DFT results

r2SCAN gives Au2La4N (Cmce, no. 64) a worst-axis resistivity scaling figure of merit ρ0 × λ of 77.9 ×10⁻¹⁶ Ω m². r2SCAN predicts that Mo3V2TiB4 (Amm2, no. 38) has a worst-axis resistivity scaling figure of merit ρ0 × λ of 21.8 ×10⁻¹⁶ Ω m².